compound & symmetry & functional & theoretical density [g/cm³] & decomposition energy ΔEd (compound minus competing phases) [meV per atom] & energy of cohesion [eV/atom] & DOS(EF) [per eV per atom] \\
\hline
hexagonal Ti₂CuN & P6₃/mmc, no. 194 & DFT (r2SCAN) & 5.81 & 112 & 5.50 & 0.42 \\